DFT results

compound & symmetry & system & method & remark & result \\
\hline
GaHfSe & P4/nmm, tetragonal & - & optB86b-vdW & - & electronic DOS in a window of about ±0.2 eV centered on the Fermi energy 0.454 states/eV per atom \\
K2MnI5Br & I4mm & - & PET-OMat-S (machine-learned potential) & - & V/N 39 Å³/atom \\
Co$_2$HfB$_2$ & I4/mmm, tetragonal & - & r2SCAN & - & softest optical mode frequency at q = 0 (negative if unstable) 173.8 1/cm \\
OsNbLiGe & F-43m, cubic & - & LDA & - & Poisson's ratio ν$_H$ in the Hill approximation 0.316; longitudinal sound speed in the polycrystalline material 5.482 km/s; aggregate shear-wave velocity V$_S$ 2.846 km/s; Debye temperature from elastic constants 393.4 K \\
Al$_3$MoY$_2$ & R-3m, rhombohedral & at the lattice parameters of Sc$_2$MoAl$_3$ & r2SCAN & - & room-temperature resistivity 46 micro-ohm cm \\
Ti$_4$C$_2$SnP & P-6m2, hexagonal & - & HISS & - & calculated E$_{gap}$ 0.0 eV \\
Cd3ZnS2Te2 & P3m1 & at 6 GPa & PBEsol & doubtful: the gap is so narrow that the bands may be crossed or inverted & calculated E$_{gap}$ 0.1 eV \\
ZnCa$_2$O$_3$ & C2/m, monoclinic & - & rigid-ion Morse (force field) & - & V/N 12 Å³/atom \\
CdPb$_4$S$_3$Se$_2$ & R3m, rhombohedral & - & MACE-MPA-0 (machine-learned potential) & - & V/N 27 Å³/atom \\
Al$_2$NP & P3m1, trigonal & +1% biaxial strain parallel to (0001) & vdW-DF2 & - & total energy per atom referenced to zero strain 2.004 meV per atom; avg. in-plane stress (+ = tension) 2.051 GPa \\
GaCdPdBa & R3m, rhombohedral & under uniaxial strain of +2% in the [0001] direction, other dimensions fixed & PBEsol & - & softest optical mode frequency at q = 0 (negative if unstable) 61.22 1/cm \\
ZnNb$_{2}$B$_{6}$ & P6/mmm & - & HSE06 & - & calculated E$_{gap}$ 0.0 eV \\
Hf2TiS4Se2 & P3m1 & on the lattice of Hf2SnS4Se2 & r²SCAN+D3(BJ) & without LO-TO splitting & top zone-centre optical mode 321 1/cm \\
Rb$_2$Mg$_2$AsBi & P4mm, tetragonal & - & LDA & - & directionally averaged hole effective mass (harmonic mean) 0.439 m0 \\
YPt2Al & R-3m & - & PBEsol & - & bulk elastic modulus 118 GPa \\
Ni$_3$IrSc$_2$ & R-3m, rhombohedral & - & HSE06 & - & V/N 14 Å³/atom \\